Calculated properties

compound	system	functional	A_iso(¹³C) [MHz]	¹³C anisotropic hyperfine parameter b (A∥ = a + 2b) [MHz]	net unpaired spin inside the atomic Voronoi polyhedron [electrons]
4H-silicon carbide	point defect W_Si, 4H polytype, charge 0, spin 1, on the quasi-cubic site of Si, about C3v symmetry, nucleus: C with 3 Si at 1.86 to 1.87 Å and 1 W at 2.02 Å, 2.02 Å from the atom with the most spin, mean of 3 alike	PBEsol on HSE06 geometries	-9.04	0.68	0.062